First-principles data

Compound & Case & Method & Remark & Energy required to desorb the gaseous product [eV] \\
\hline
amorphous SiO$_{2}$ with 4.1×10¹⁴ OH/cm² & reaction O-H* + O-InMe2* → (O)2InMe* + CH4 (later ligand exchange; following O-H* + InMe3 → O-InMe2* + CH4; the grafted In is bonded to one O of the surface), 1.45 nm² slab cell & rev-vdW-DF2//r2SCAN+rVV10 & not checked against measurements; includes a rearrangement after desorption; one patch of a glass that a learned potential made & -0.16 \\